Calculated properties

Within MACE-MPA-0+D3(BJ) (machine-learned potential), SrSnO3 in Imma is found to have an E_f of -2.51 eV/atom.
monoclinic Cu5NiSn2 in Pm, no. 6 was studied in DFT (PBEsol), where its E_f equals -0.06 eV/atom.
monoclinic Cd5Pb3Te8 in Cm, no. 8 was studied in PBE+D3(BJ) (remark: doubtful: it includes the strain energy of another functional's geometry), where its E_f equals -0.27 eV/atom.
rhombohedral LiAgCl2 in R-3m, no. 166 was studied in DFT (PBEsol), where its E_f equals -1.12 eV/atom.
Within DFT (PBE), cubic HfZr2Ga in Fm-3m, no. 225 is found to have an E_f of -0.11 eV/atom.
rhombohedral In3AlAsSb3 in R3m, no. 160 was studied in PET-OMat-S (machine-learned potential), where its E_f equals 0.01 eV/atom.
t-hafnium(IV) oxide was studied in SevenNet-0 (machine-learned potential), where its E_f equals -3.53 eV/atom. Experiment gives HfO2 (phase not stated) a formation enthalpy of -271 kcal/mol (298 K).
Within LAK, RbLiPb2Cl6 in P4/mmm (remark: doubtful: it includes the strain energy of another functional's geometry) is found to have an E_f of -1.57 eV/atom.
V3PtSi4 in Pm was studied in DFT (PBEsol), where its E_f equals -0.37 eV/atom.
Within PBE+D3(BJ), hexagonal TiSeTe in P-6m2, no. 187 is found to have an E_f of -0.77 eV/atom.
Within r²SCAN+SOC, rhombohedral PbSi7 in R3m, no. 160 (remark: doubtful: it includes the strain energy of another functional's geometry) is found to have an E_f of 0.18 eV/atom.
Within DFT (PBE), hexagonal Li2InGaO4 in P-6m2, no. 187 is found to have an E_f of -1.66 eV/atom.